VMnFe₄ (P6̄m2), +1.5% biaxial strain in the (0001) plane by WC (remark: doubtful) => magnetic moment 1.24 μB/atom
ScInBN₃ (P3̄m1) by PBE (remark: doubtful) => mean electronic relative permittivity 11.80, long-wavelength refractive index (mean over directions) 3.436
YAlO₃ (R3̄c), at 4 GPa by r2SCAN => enthalpy relative to the R32 structure -275.3 meV/atom
ordered KCl₀.₇₅Br₀.₂₅ (R3̄m), +3% biaxial strain in the (0001) plane, other dimensions held by r2SCAN => electron effective mass 0.44 m_e